WSe₂ (tungsten diselenide), Se recoil, 2H phase, W coordination 3, 150 atoms, 0 K, r2SCAN+rVV10 a and c, recoil ~3° from the direction opposite one bond, 98° from the nearest bond, polar angle 133° from c, impact parameter 2.3 Å relative to the Se atom 3.0 Å ahead, one trajectory, recoil energy 10.9 eV / r2SCAN molecular dynamics / PKA displacement at t = 695.54 fs: 5.88 Å / PKA displacement at t = 1040.54 fs: 6.17 Å
GaN (P63mc), recoiling N atom, wurtzite structure, bonded to 4 Ga, 192-atom cell at 0 K, kicked along [-0.79 -0.21 1 -0.34], 40° from pointing at a bonded neighbour, on a line that passes 1.2 Å from the Ga atom 1.5 Å ahead, one trajectory after a recoil of 42.8 eV / r2SCAN molecular dynamics / PKA displacement at t = 293.73 fs: 3.23 Å / PKA displacement at t = 440.4 fs: 2.93 Å